Computed values

formula & space group & system & functional & remark & result \\
\hline
In7PAsSb5 & P1 & neutral point defect As_Sb (site 3 of 5), 28-atom host supercell, chemical potentials taken from the elemental phases & PET-OMat-S (machine-learned potential) & - & defect formation enthalpy ΔHf -0.2 eV \\
Sc4AuGa3 & Pmm2 & neutral point defect Sc_i, periodic cell with 32 atoms & r²SCAN & - & largest displacement magnitude among host-lattice atoms 1.163 angstrom \\
WMoSe4 & R3m & neutral W-on-Mo antisite, 24-atom cell, from the pure elements & optB86b-vdW & doubtful: it includes the strain energy of another functional's geometry & defect formation enthalpy ΔHf 0.4 eV \\
Y2Cu2O2SeS & Imma & - & HSE & - & average distance between S and its 4 nearest neighbours 2.419 angstrom \\